First-principles data

| Crystal | Space group | System | Method | Result |
|---|---|---|---|---|
| ZnTi₂N | P6₃/mmc, No. 194 | Au atom occupying a Ti lattice site (Au_Ti), dopant: Au, 25% | DFT-HSE06 | density of states N(E) averaged over approximately EF ± 0.4 eV 0.248 states/eV per atom |
| AgYMg₂ | Cmcm, No. 63 | neutral Y-on-Mg antisite (Y_Mg), 32-atom supercell | DFT (LDA) | density of states N(E) averaged over approximately EF ± 0.4 eV 0.675 states/eV per atom |
| Pt₂Ge | P31m, No. 157 | Ti atom occupying a Ge lattice site (Ti_Ge) (site 1 of 2), 1 out of 9 | BEEF-vdW | density of states N(E) averaged over approximately EF ± 0.4 eV 0.298 states/eV per atom |
| Ta5Nb3W8 | Cmm2 | Hf substituting for Ta (site 5 of 5), 20% Hf | SG4 | density of states N(E) averaged over approximately EF ± 0.4 eV 0.817 states/eV per atom |
| Pt₄Cd₄Si₃Ge | Pm, No. 6 | - | OFR2 | density of states N(E) averaged over approximately EF ± 0.4 eV 0.318 states/eV per atom |
| Si₂C | P2/m, No. 10 | neutral C self-interstitial (Cᵢ), 24-atom supercell | M11-L | density of states N(E) averaged over approximately EF ± 0.4 eV 0.141 states/eV per atom |
| Co₃IrZr₂ | R3̄m, No. 166 | - | DFT-r2SCAN | density of states N(E) averaged over approximately EF ± 0.4 eV 1.165 states/eV per atom |
| Ga₄PdRh₃Y₂ | C222, No. 21 | La atom occupying an Y lattice site (La_Y), 1 out of 6 | DFT-HSE06 | density of states N(E) averaged over approximately EF ± 0.4 eV 0.424 states/eV per atom |
| Rh₄ScMg | F4̄3m, No. 216 | Li atom occupying a Mg lattice site (Li_Mg), 1 out of 4 | DFT-r2SCAN | density of states N(E) averaged over approximately EF ± 0.4 eV 0.821 states/eV per atom |
| Al₃SrSi | I4mm, No. 107 | Ge atom occupying a Si lattice site (Ge_Si), 1 out of 5 | MS-PBEl | density of states N(E) averaged over approximately EF ± 0.4 eV 0.372 states/eV per atom |
| La2Pd3Si3 | Pmmn | - | BEEF-vdW | density of states N(E) averaged over approximately EF ± 0.4 eV 0.604 states/eV per atom |
| CrHfSi | Pnma, No. 62 | Y atom occupying a Hf lattice site (Y_Hf), 1 out of 8 | DFT-HSE06 | density of states N(E) averaged over approximately EF ± 0.4 eV 0.304 states/eV per atom |
| CuPdBa₂N | P4/mmm, No. 123 | As atom occupying a N lattice site (As_N), 1 out of 6 | DFT-PBEsol | density of states N(E) averaged over approximately EF ± 0.4 eV 0.295 states/eV per atom |
| Ti2VSi2Ge | Cmmm | - | DFT-r2SCAN | density of states N(E) averaged over approximately EF ± 0.4 eV 0.607 states/eV per atom |
| NiZr₂Si₃ | Fmmm, No. 69 | neutral Zr vacancy (V_Zr) (next to 2 Ni and 10 Si), 24-atom supercell | BLYP | density of states N(E) averaged over approximately EF ± 0.4 eV 0.389 states/eV per atom |
| Mn₃Nb₂Ge | P6₃/mmc, No. 194 | - | DFT-HSE06 | density of states N(E) averaged over approximately EF ± 0.4 eV 0.559 states/eV per atom; spin polarization ratio near the Fermi energy -8.10 %; largest on-site spin moment 2.953 Bohr magnetons |